Task: estimate the rev-vdW-DF2 result for CH3CHCHC(ads) on Mo(110).
Answer: net Bader charge on the adsorbate -1.22 e, work function change on adsorption (one adsorbate per 1.12 nm²) -0.47 eV and highest harmonic wavenumber of the adsorbate 3016 cm-1

Task: estimate the LAK on r²SCAN geometries result for an O atom (bonded to 2 Ga and 1 Zn; 3.05 Å from the defect) at an O vacancy holding one H (charge +1; as H on metal; the missing O was bonded to 2 In and 2 Zn; nearest metals Zn at 1.7 Å, In at 2.3 Å, Zn at 2.4 Å, In at 2.8 Å and Zn at 4.3 Å) in low-density amorphous InGaZnO4 (5.24 g/cm³) (remark: such values missed their lab check; a learned potential made the glass; includes a lasting rearrangement of the glass).
Answer: quadrupole coupling C_Q of ¹⁷O 3.45 MHz

Q: What does r2SCAN give for an O atom (bonded to 4 Zn; to 1 Ga and 2 Zn without the defect; 3.77 Å from the defect) at an O vacancy holding one H (charge -1; as H on metal; the missing O was bonded to 2 Ga and 2 Zn; nearest metals Ga at 1.8 Å, Zn at 2.6 Å, Zn at 2.8 Å, Zn at 3.3 Å and Zn at 3.4 Å) in amorphous Ga-Zn oxide (Ga:Zn = 1:2) (remark: not checked against measurements; a learned potential made the glass; metals trap two of the electrons, and in HSE06 such forms are almost never as stable as charge +1; includes a lasting rearrangement of the glass; without the cell's charged background, about 0.2 eV higher per unit of positive charge; with the core hole its sign may differ)?
A: The initial-state O 1s binding-energy shift (relative to its element's mean in the defect-free film) is -0.72 eV and the initial-state O 1s binding-energy shift (relative to the same atom without the defect) is -0.62 eV.

Q: What does HSE06 ΔSCF on r²SCAN+rVV10 geometries give for a C atom (in C6H16HfN2; bonded to 2 H, N and C; one of 2 alike) of the adsorbed product of the step O-H* + O-Hf(NEtMe)3* → (O)2Hf(NEtMe)2* + HNEtMe (earlier: Hf(NEtMe)4 binds at O-H and loses NEtMe as HNEtMe) on OH-terminated m-HfO2(001) (7.6 bridging OH nm⁻²) (coverage 0.95 × 10¹⁴ cm⁻²) (remark: its lab check passed, but had no case like this; the product may have lower forms)?
A: The core-level C 1s binding energy (from the vacuum level of the adsorbate-free surface, calibrated to one measured line) is 290.81 eV.

Q: What does r2SCAN give for an interstitial fluorine atom in quartz (silicon(IV) oxide) (space group P3_221) (charge state -1) (remark: such values missed their lab check)?
A: The initial-state O 1s binding-energy shift from the perfect crystal (one atom 2.3 Å from the defect's centre, the lower in value of 2 sorts there) is -1.82 eV, the initial-state O 1s binding-energy shift from the perfect crystal (one atom 2.3 Å from the defect's centre, the higher in value of 2 sorts there) is -1.64 eV, the initial-state O 1s binding-energy shift from the perfect crystal (one atom 2.4 Å from the defect's centre) is -1.58 eV, the initial-state O 1s binding-energy shift from the perfect crystal (mean over 2 atoms 2.6 Å from the defect's centre) is -1.02 eV, the initial-state O 1s binding-energy shift from the perfect crystal (one atom 2.7 Å from the defect's centre) is -0.89 eV and the initial-state O 1s binding-energy shift from the perfect crystal (one atom 2.8 Å from the defect's centre) is -0.82 eV.

Task: estimate the PBEsol result for the anatase phase of TiO2 (epitaxial (101) film, +0.5% in-plane biaxial strain, C2/m symmetry) (remark: not checked against measurements).
Answer: strain energy relative to the stress-free cell 1.5 meV per formula unit and mean in-plane stress (positive if tensile) 1.4 GPa

Q: What does r²SCAN+rVV10//PBE0-D3(BJ) give for the gas-phase reaction Al(CH3)2Cl → Al(CH3) + CH3Cl (remark: not checked against measurements)?
A: The reaction enthalpy at 298 K is 370.4 kJ/mol.

Q: What does optB88-vdW//r²SCAN+rVV10 give for the reaction O-H* + Hf(NO3)4 → O-Hf(NO3)3* + HNO3 on hydroxylated m-ZrO2(-111) surface (4.5 bridging OH/nm²) (slab cell with a surface area of 1.33 nm²) (remark: r2SCAN+rVV10 missed its lab check on barriers; a higher saddle may lie on the way; a lower path may exist; the saddle may be that of another motion)?
A: The transition-state energy (relative to the separated reactants) is -1.89 eV.

Task: estimate the RPBE on rescaled PBEsol geometries result for a freestanding 0.99 nm (0001) film of cobalt metal (space group P6_3/mmc) (5 ML thick) (remark: this method missed its lab check on elements' work functions).
Answer: work function 4.71 eV

Q: What does rev-vdW-DF2//r²SCAN+rVV10 give for the reaction [C2H2N3]* + HfCl4 → Cl* + [C2H2N3]HfCl3* at a full inhibitor layer of 1,2,4-triazole (bound by triazole → C2H2N3* + ½ H2; 5.4 per nm²) on clean Cu(111) (slab cell with a surface area of 1.48 nm²) (remark: not checked against measurements)?
A: The reaction energy (from the separated reactants to the adsorbed products) is -0.84 eV.

Q: What does r²SCAN ΔSCF on r²SCAN+rVV10 geometries give for a Cl atom (bonded to Ta of the surface) of reacted SiMe3Cl (split into C3H9Si (on Ta) and Cl (on Ta)) on bare, distorted (100) surface of cubic TaN (coverage 0.65 × 10¹⁴ cm⁻²) (remark: its lab check passed, but had no case like this; the thin slab distorts; the surface is metastable, as it has a lower form; the slab is probably too thin, so it may be 0.4 eV off; other products may be lower)?
A: The core-level Cl 2p3/2 binding energy (from the Fermi level, calibrated to one measured line) is 198.47 eV.

Q: What does PBEsol give for Be-doped anatase TiO2 with 1 Be substituting for Ti and 1 oxygen vacancy per 8 formula units (lowest in energy of the arrangements tried, cell shape and volume relaxed, space group P1, parent anatase cell axes with a ≤ b) (remark: the same calculation in PBEsol on the r2SCAN+rVV10 structure missed its lab check)?
A: The optical permittivity along a is 5.86, the optical permittivity along b is 5.27 and the optical permittivity along c is 5.46.

Task: estimate the r2SCAN result for migration of the Co_Rh–V_Rh pair in face-centered cubic metallic rhodium (path: the lowest for long-range travel).
Answer: migration barrier 1.58 eV

Task: estimate the B2GP-PLYP-D3(BJ)//ωB97X-D3(BJ) result for the gas-phase dissociative ionization e⁻ + TiCpCl → TiCp⁺ + Cl + 2 e⁻ (remark: not checked against measurements).
Answer: thermochemical threshold energy at 0 K 11.02 eV

Q: What does PBEsol on rescaled r²SCAN geometries give for a free-standing wire, 0.61 nm across and running along [110], of titanium trialuminide (space group I4/mmm) (D022 structure, 10 atoms per repeat, as Al7Ti3) (remark: not checked against measurements)?
A: The excess energy over the bulk crystal (0 K, surplus atoms referred to Ti metal) is 1.374 eV/atom and the excess energy per nominal surface area (0 K, surplus atoms referred to Ti metal) is 2.14 J/m².

Q: What does LC-ωPBE-D3(BJ)/SMD//B3LYP-D4 give for Si-O scission by H2PO4⁻(aq) in Si(CH3)3-OSi(OH)3 (silylated oxide/low-k cluster model) (reactants plus 3 explicit H2O, etchant conc. 1 M, direct non-adduct route) (remark: this method missed its lab check; the change with temperature is unreliable)?
A: The log10 of the Eyring rate per bond in s⁻¹ (80 °C, 1 mol/L of etchant) is -6.1 and the log10 of the Eyring rate per bond in s⁻¹ (160 °C, 1 mol/L of etchant) is -4.4.

Task: estimate the r²SCAN on HSE06 geometries result for a pair made of a nitrogen monovacancy and oxygen at the nitrogen position in beta-trisilicon tetranitride (space group P6_3/m) (charge -1, spin 1/2, on the N site with 3 Si at a mean 1.73 Å and the N site with 3 Si at a mean 1.74 Å, about Cs symmetry, nucleus: N with 3 Si at 1.72 to 1.78 Å, 3.28 Å from the atom with the most spin, mean of 2 alike) (remark: in a test radical the isotropic part was over 25% off the all-electron value).
Answer: isotropic ¹⁴N hyperfine coupling a 7.64 MHz and axial ¹⁴N hyperfine coupling b (A∥ = a + 2b) 1.20 MHz

Q: What does harmonic transition-state theory on rev-vdW-DF2 give for the reaction (CH3)3CNH2* → CH3C(CH2)(CH3)NH2* + H* on Ir(111) precovered with 11.6 F per nm² (1.03 nm² cell) (remark: this method missed its lab check on clean surfaces' barriers; may be too fast, as any rise to the separated fragments isn't counted)?
A: The log10 of the forward rate constant in s⁻¹ (200 °C) is 9.0, the log10 of the forward rate constant in s⁻¹ (300 °C) is 9.6 and the log10 of the forward rate constant in s⁻¹ (400 °C) is 10.1.

Task: estimate the r²SCAN+rVV10 result for the reaction Cl* + H* → HCl(g) (recombinative desorption; both atoms leave one Si atom) with both atoms from the first of two neighbouring top atoms that aren't dimerised (SiH-Cl and SiH-H) on otherwise H-saturated Si(001)-2×1 with in-plane strain ε∥ = +3.0% (lateral cell area of 2.51 nm²) (remark: this method missed its lab check on barriers).
Answer: activation barrier 2.75 eV and reverse barrier (from the adsorbed products) 0.49 eV

Task: estimate the ωB97M-V without VV10//ωB97X-D3(BJ) result for gaseous HNEtMe (name: ethylmethylamine).
Answer: dipole moment 0.95 D and mean static electronic polarizability 7.63 Å³

Task: estimate the r²SCAN+rVV10 result for a freestanding Hf0.5Zr0.5O2 membrane with (110) faces and 8 cation layers, derived from the polar oIII polymorph (Pca2_1) (polar axis: c, ordering: alternate Hf and Zr planes, adsorbate loading per face: 3 H2O per 37 Å²) (remark: not checked against measurements).
Answer: change from the bulk in the spacing between cation layers 1 and 2 (counted from the surface, mean of both faces) 2.5 %, change from the bulk in the spacing between cation layers 2 and 3 (counted from the surface, mean of both faces) -1.5 %, change from the bulk in the spacing between cation layers 3 and 4 (counted from the surface, mean of both faces) 1.7 % and change from the bulk in the spacing between cation layers 4 and 5 (counted from the surface, mean of both faces) -0.9 %

Q: What does CCSD(T)//ωB97X-D3(BJ) give for gaseous IF7 (name: iodine heptafluoride) (remark: not checked against measurements; a large triples correction)?
A: The vertical ionization energy is 14.39 eV.

Task: estimate the PW6B95-D3(BJ) on a saddle from the learned potential OrbMol-v2 result for the gas-phase oxidative addition MoCl4 + Si2H6 → Mo(SiH3)2Cl4 (remark: not checked against measurements; DFT didn't confirm this saddle).
Answer: transition-state electronic energy relative to the separated reactants (singlet path, step 2 of 2) 87.5 kJ/mol

Task: estimate the TASK on r²SCAN geometries result for C-doped Si3Ge (P-4m2, 6.25% of Ge sites substituted, 7.5×10²⁰ cm⁻³) (ordered alloy supercell, periodic charge-neutral doping, pristine r2SCAN lattice constants, SOC not included) (remark: the same calculation in HSE06 missed its lab check).
Answer: calculated change in the band gap on doping (between the host-like band edges) 0.035 eV

Task: estimate the ωB97X-D3(BJ) result for gaseous AsH2(NCO) (name: (isocyanato)arsine).
Answer: As-H distance (center to ligand) 1.518 Å, As-N distance 1.853 Å, H-As-H angle 92 degrees and H-As-N angle 95 degrees

Task: estimate the r2SCAN result for fluorine trapped by the nickel vacancy in nickel monoaluminide (space group Pm-3m) (F adjacent to 2 Al) (remark: not checked against measurements).
Answer: binding energy of interstitial F to the vacancy (positive if they attract, without zero-point energy) 2.01 eV and binding energy of interstitial F to the vacancy (positive if they attract, with zero-point energy) 2.03 eV

Q: What does RPBE on r²SCAN geometries give for ruthenium diffusing by the vacancy mechanism in osmium (space group P6_3/mmc) (on the Os sublattice, in a pair with one Os vacancy) (remark: not checked against measurements)?
A: The migration barrier (within the (001) plane) is 3.00 eV, the upper bound on the migration barrier (in all three dimensions) is 3.15 eV, the top of the highest hop in which the guest moves (above the lowest guest-vacancy pair) is 2.72 eV and the solute-vacancy binding energy (positive if they attract) is 0.04 eV.

Task: estimate the optB88-vdW//r²SCAN+rVV10 result for the reaction MoO2Cl2 → MoO2Cl* + Cl* at a full inhibitor layer of pivalic acid (bound by tBuCOOH → C5H9O2* + ½ H2; 3.9 per nm²) on bare TiN(100) (1.78 nm² cell) (remark: not checked against measurements; its electronic state is in doubt; the adsorbed precursor is ionized, so this holds only at about one per cell; the reference layer relaxed to a lower form).
Answer: activation barrier (from the adsorbed state) 2.01 eV

Q: What does HSE06-D3(BJ)//r²SCAN+rVV10 give for the etch step (*C)3Si(OH) + HCl(g) → (*C)2SiCl(OH) + *CH (HCl breaking the Si-C back bond) on OH/4H-SiC(0001) (1 OH per surface Si site) (0.98 nm² slab model) (remark: r2SCAN+rVV10 missed its lab check on barriers; on the hexagonally stacked one of this polytype's two terraces)?
A: The activation barrier (from the adsorbed state) is 3.90 eV, the transition-state energy (relative to the separated reactants) is 3.57 eV and the reverse barrier is 0.82 eV.

Task: estimate the RPBE result for hexagonal close-packed elemental ruthenium (remark: not checked against measurements).
Answer: product ρλ of resistivity and mean free path (constant mean free path, along a) 5.26 ×10⁻¹⁶ Ω m², product ρλ of resistivity and mean free path (constant mean free path, along c) 3.88 ×10⁻¹⁶ Ω m² and product ρλ of resistivity and mean free path (constant mean free path, averaged over directions) 4.70 ×10⁻¹⁶ Ω m²

Task: estimate the ωB97M-V/SMD//B3LYP-D4 result for the intermediate in the aqueous cleavage of the Si-O bond of Si(CH3)3-OSi(OH)3 (a cluster model of a silylated oxide or low-k film) by HF2⁻ (3 further explicit waters, etchant at 1 mol/L, associative path; at this point: adduct).
Answer: Si-O Wiberg bond order (bond to the leaving group) 0.36, intrinsic atomic orbital charge on the central Si 1.58 e, intrinsic atomic orbital charge on the leaving O -1.03 e and Si-F Wiberg bond order (new bond) 0.42

Q: What does ωB97X-D3(BJ) give for the gas-phase TS connecting the reactants CH3CH2SH and cyclo[OSiH2OSiH2OSiH2OSiH2] with the product CH3CH2SSiH2OSiH2OSiH2OSiH2OH (singlet path; second reactant: a molecular model of a siloxane ring of four Si; surface modeled: silica)?
A: The magnitude of the imaginary frequency is 524 cm-1 and the total Hirshfeld charge on the first reactant's atoms is 0.01 e.